Calculated properties

At the DFT-PBEsol level, a V$_{Y}^{×}$ center (site 1 of 2) in Y$_2$Sc$_3$InN$_6$ (Pm) (24-atom supercell, referenced to the pure elements) (remark: doubtful) shows a formation energy of 9.2 eV.
According to DFT-PBEsol, a V$_{Sb}^{×}$ center (site 1 of 4) in Al$_3$PSb$_2$ (Pm) (48-atom supercell, referenced to the pure elements) (remark: doubtful) has a formation energy of 2.6 eV.
According to optB86b-vdW, a Ti$_{W}^{×}$ center (site 1 of 3) in TiTa$_6$W$_5$ (Immm) (24-atom supercell, referenced to the pure elements) (remark: doubtful: it includes the strain energy of another functional's geometry) has a formation energy of 0.3 eV.
At the PET-OMat-S (machine-learned potential) level, a neutral V interstitial in Mo2V2Se7Te (Cm) (24-atom cell, from the pure elements) (remark: doubtful: it includes the strain energy of another functional's geometry) shows a formation energy of 0.4 eV.
According to DFT (LDA), a neutral La vacancy (12-fold site) in La2Zn2Al3 (P21/m) (28-atom cell, from the pure elements) (remark: doubtful: it includes the strain energy of another functional's geometry) has a formation energy of 4.0 eV.
According to MACE-MPA-0 (machine-learned potential), a H$_{i}^{×}$ center in ZrTa$_2$Ir$_9$ (P4/mmm) (24-atom supercell, referenced to the pure elements) has a formation energy of 0.3 eV.
According to DFT-HSE06, a V$_{Bi}^{×}$ center in Sc$_4$BiAs$_2$ (P2$_1$/m) (28-atom supercell, referenced to the pure elements) (remark: doubtful: it includes the strain energy of another functional's geometry) has a formation energy of 3.4 eV.
According to DFT-PBEsol, a neutral Hf interstitial in TiHf2NbO8 (P1) (36-atom cell, from the pure elements) (remark: doubtful) has a formation energy of 1.7 eV.
At the PET-MAD-S 1.6 (machine-learned potential) level, a V$_{Zr}^{×}$ center (site 1 of 3) in HfZr$_3$WC$_5$ (R3m) (30-atom supercell, referenced to the pure elements) shows a formation energy of 8.9 eV.
According to vdW-DF2, an O$_{i}^{×}$ center in HfZr$_4$C$_5$ (C2/m) (30-atom supercell, referenced to the pure elements) (remark: doubtful: it includes the strain energy of another functional's geometry) has a formation energy of 0.9 eV.
According to r2SCAN+D3(BJ), a Ta$_{i}^{×}$ center in TiTa$_3$O$_6$ (R$\bar{3}$) (40-atom supercell, referenced to the pure elements) has a formation energy of 3.4 eV.
At the r2SCAN+rVV10 level, a neutral Cu-on-Sn antisite (site 1 of 2) in Ag2Cu3NiSn2 (Pmm2) (32-atom cell, from the pure elements) shows a formation energy of 0.6 eV.
According to DFT-PBEsol, a Cd$_{In}^{×}$ center (site 2 of 2) in CdIn$_2$SnO$_6$ (R3) (30-atom supercell, referenced to the pure elements) has a formation energy of 2.9 eV.
According to r2SCAN+D3(BJ), a F$_{i}^{×}$ center in MgTe (R$\bar{3}$m) (supercell of 28 atoms, under magnesium-rich conditions) has a formation energy of -3.0 eV.
According to DFT-HSE06, a Nb$_{Al}^{×}$ center (site 6 of 6) in TaNb$_3$Al$_{12}$ (P2/m) (32-atom supercell, referenced to the pure elements) (remark: doubtful: it includes the strain energy of another functional's geometry) has a formation energy of 1.3 eV.
According to DFT-PBEsol, a V$_{U}^{×}$ center in UPdIn (P31m) (27-atom supercell, referenced to the pure elements) has a formation energy of 0.9 eV.